DFT-PBEsol run on MgNb2O6 (P-42_1m), tungsten replacing niobium (W_Nb) (site 1 of 2), 1 in 8 finished: substitution energy = 2.69 eV
PET-OMat-S+D3(BJ) (machine-learned potential) run on NbO3Rb (P4mm), neutral missing rubidium atom (v_Rb), 30-atom cell, from the pure elements finished: defect formation energy = 4.10 eV